First-principles data

crystal, symmetry, case, functional, remark, result
CoSi, P213, stoichiometric crystal, r2SCAN + transition-state theory with r2SCAN vibrations, this method missed its lab check on diffusion in compounds; the vibrations' electronic state is unsure; a lower path may exist, log10 of the mass-transport (non-tracer) diffusion coefficient of Si in cm²/s at 100 °C -33.8; log10 of the mass-transport (non-tracer) diffusion coefficient of Si in cm²/s at 300 °C -22.2; log10 of the mass-transport (non-tracer) diffusion coefficient of Si in cm²/s at 400 °C -19.0; D_0 of Si for net transport (not tracer diffusion) 0.3 cm²/s
CoSi2, "Fm-3m, no. 225", "off-stoichiometric, +0.2 at.% Si", RPBE + transition-state theory with r2SCAN vibrations, the same calculation in r2SCAN missed its lab check on diffusion in compounds; the vibrations may not be converged with the k-points; a lower path may exist, log10 of the mass-transport (non-tracer) diffusion coefficient of Si in cm²/s at 100 °C -35.6; log10 of the mass-transport (non-tracer) diffusion coefficient of Si in cm²/s at 300 °C -24.7; log10 of the mass-transport (non-tracer) diffusion coefficient of Si in cm²/s at 400 °C -21.7
Pd2Si, "P-62m, no. 189", "off-stoichiometric, +0.2 at.% Pd", r2SCAN + transition-state theory with r2SCAN vibrations, "this method missed its lab check on diffusion in compounds; the vibrations may not be converged with the k-points; a lower path may exist; may not be converged with the cell's size; the crystal distorts easily, so it may depend on the cell; may be far off, as the crystal is nearly unstable", log10 of the mass-transport (not tracer) diffusion coefficient of Si in cm²/s at 100 °C in the basal plane -34.8; log10 of the mass-transport (not tracer) diffusion coefficient of Si in cm²/s at 300 °C in the basal plane -24.4; log10 of the mass-transport (not tracer) diffusion coefficient of Si in cm²/s at 400 °C in the basal plane -21.6; pre-exponential factor of the net-transport (non-tracer) diffusion coefficient of Si in the basal plane 8e-06 cm²/s